Computed values

oxygen vacancy with incorporated fluorine near the interface between amorphous SiO$_2$ and the amorphous InGaZnO$_4$ beneath it, 1.6 Å from interface 1 on the amorphous SiO$_2$ side by r2SCAN (remark: one site in one model; shallow levels aren't counted; includes a wider rearrangement of the stack) => stable charge state q for any E$_F$ in the a-InGaZnO$_4$ gap 1 e